gas-phase reaction SnMe3(OMe) → SnHMe3 + HCHO by ωB97M(2)//PBE0-D3(BJ) (remark: not checked against measurements) => enthalpy of activation at 298 K (one step) 219.5 kJ mol⁻¹
gas-phase reaction AlEt3 + H2S → AlEt2(SH) + C2H6 by r2SCAN-D4//PBE0-D3(BJ) (remark: not checked against measurements; the barrier from the reactants' complex may be much higher) => ΔH^‡ at 298 K for one step, referenced to isolated reactants -14.2 kJ mol⁻¹
gas-phase reaction AlMe2(OtBu) → AlMe2(OH) + Me2C=CH2 by PBE0-D3(BJ) (remark: not checked against measurements) => enthalpy of activation at 298 K (one step) 247.6 kJ mol⁻¹, one-step entropy change on activation at 298 K and 1 bar 9 J/(mol K)
gas-phase reaction TiH4 + H2S → TiH3(SH) + H2 by ωB97M(2)//ωB97M-V (remark: not checked against measurements; the reactants first form a complex; a lower saddle may have been missed; the barrier from the reactants' complex may be much higher) => ΔH^‡ at 298 K for one step, referenced to isolated reactants -35.1 kJ mol⁻¹
the gas-phase reaction Al(N(CH3)2)2(CH3) → AlH(N(CH3)2)(CH3) + CH3NCH2 by r2SCAN+rVV10//PBE0-D3(BJ) (remark: the same calculation in ωB97M-V missed its lab check on main-group barriers; the saddle lies below the separated products) => activation enthalpy at 298 K (one step) 158.5 kJ mol⁻¹
the gas-phase reaction Si(CH3)3(OCH3) + cyclo[NHSiH2NHSiH2] → Si(CH3)3(cyclo[NSiH2NHSiH2]) + CH3OH, second reactant: a molecular model of a silazane ring of two Si; surface modeled: silicon nitride by PW6B95-D3(BJ)//ωB97X-D3(BJ) (remark: not checked against measurements; a structure keeps a stray imaginary mode) => enthalpy of activation at 298 K (singlet pathway, from separated reactants) 144.2 kJ mol⁻¹
the gas-phase reaction SiMe3(iBu) → SiHMe3 + Me2C=CH2 by PBE0-D3(BJ) (remark: not checked against measurements) => enthalpy of activation at 298 K (one step) 328.8 kJ mol⁻¹, one-step entropy change on activation at 298 K and 1 bar -9 J/(mol K)
gas-phase ligand-exchange reaction SiHCl$_3$ + Al(C$_2$H$_5$)$_3$ → SiHCl$_2$CH$_2$CH$_3$ + Al(C$_2$H$_5$)$_2$Cl by r2SCAN-D4//ωB97X-D3(BJ) (remark: not checked against measurements) => enthalpy of activation at 298 K (singlet pathway, from separated reactants) 45.8 kJ mol⁻¹
the gas-phase reaction SiH3(NsBu2) + HF → SiH2F(NsBu2) + H2 by ωB97M(2)//PBE0-D3(BJ) (remark: not checked against measurements; the barrier from the reactants' complex may be much higher) => ΔH^‡ at 298 K for one step, referenced to isolated reactants 112.1 kJ mol⁻¹
gas-phase reaction SnCl3(OEt) → SnHCl3 + MeCHO by PBE0-D3(BJ) (remark: not checked against measurements) => enthalpy of activation at 298 K (one step) 196.5 kJ mol⁻¹, one-step entropy change on activation at 298 K and 1 bar -4 J/(mol K)
gas-phase reaction Hf(CH3)2Cp2 + Si(OH)(CH3)(OSiH3)2 → Hf(OSi(CH3)(OSiH3)2)(CH3)2Cp + CpH, second reactant: a molecular model of a silanol beside a methyl; surface modeled: a low-k organosilicate by PBE0-D3(BJ)//ωB97X-D3(BJ) (remark: not checked against measurements; part of the path wasn't followed, so the barrier may be higher) => enthalpy of activation at 298 K (singlet pathway, from separated reactants) 47.4 kJ mol⁻¹
gas-phase reaction SiEt4 + H2O → SiEt3(OH) + C2H6 by CCSD(T)//PBE0-D3(BJ) (remark: not checked against measurements; the barrier from the reactants' complex may be much higher) => ΔH^‡ at 298 K for one step, referenced to isolated reactants 210.3 kJ mol⁻¹